transition-state theory on rev-vdW-DF2//r2SCAN+rVV10 gives the reaction Hf(NMe2)4 → HfC8H24N4(H)* (in which the surface's O-H bond parts, with what it took from the surface in brackets; Hf(NMe2)4 = tetrakis(dimethylamido)hafnium) at a full inhibitor layer of dichlorodimethylsilane (bound by SiMe2Cl2 + H* → SiC2H6Cl* + HCl; 3.3 per nm²), less one molecule per cell, on a-HfO2 with a surface OH coverage of 6.7 per nm² (1.19 nm² supercell, gas pressure 10 Pa) (remark: not checked against measurements; one patch of a glass that a learned potential made; with estimated vibrations) a log10 k_fwd (k_fwd in s⁻¹, adsorbed reactant) at 250 °C of 1.9.
transition-state theory on optB88-vdW//r2SCAN+rVV10 gives the reaction HfCp2Me2 → HfC11H13* + CH3* (HfCp2Me2 = bis(cyclopentadienyl)dimethylhafnium) at a full inhibitor layer of aniline (bound by aniline → C6H6N* + ½ H2; 5.4 per nm²), less one molecule per cell, on bare (111) face of copper (1.48 nm² supercell, gas pressure 10 Pa) (remark: not checked against measurements; a surface atom is drawn up, over an unknown barrier; from a constrained structure, not a true saddle; with estimated vibrations) a log10 k_fwd (k_fwd in s⁻¹, adsorbed reactant) at 250 °C of -29.9.
transition-state theory on rev-vdW-DF2//r2SCAN+rVV10 predicts that the reaction [C4H9S]* + Ta(NtBu)(NMe2)3 → NMe2* + [C4H9S]Ta(NtBu)(NMe2)2 (Ta(NtBu)(NMe2)3 = (tert-butylimido)tris(dimethylamido)tantalum) at a full inhibitor layer of butanethiol (bound by BuSH → C4H9S* + ½ H2; 5.7 per nm²) on bare (0001) face of ruthenium (1.57 nm² supercell, gas pressure 10 Pa) (remark: not checked against measurements; a surface atom is drawn up, over an unknown barrier; from a constrained structure, not a true saddle; with estimated vibrations) has a log10 k_fwd (k_fwd in s⁻¹, adsorbed reactant) at 250 °C of -78.7.
transition-state theory on optB88-vdW//r2SCAN+rVV10 predicts that the reaction O-[C10H23Si]* + Ru(EtCp)2 → O-Ru(EtCp)* + [C10H23Si]EtCp (Ru(EtCp)2 = bis(ethylcyclopentadienyl)ruthenium) at a full inhibitor layer of (dimethylamino)dimethyl(octyl)silane (bound by SiMe2(nOct)(NMe2) + H* → SiC10H23* + C2H7N; 2.8 per nm²), less one molecule per cell, on amorphous SiO2 with 4.1 OH per nm² (1.45 nm² cell, gas at 10 Pa) (remark: not checked against measurements; from a constrained structure, not a true saddle; one patch of a glass that a learned potential made; the reference layer relaxed to a lower form; the slab has a lower form; with estimated vibrations) has a log10 k_fwd (k_fwd in s⁻¹, adsorbed reactant) at 250 °C of -42.2.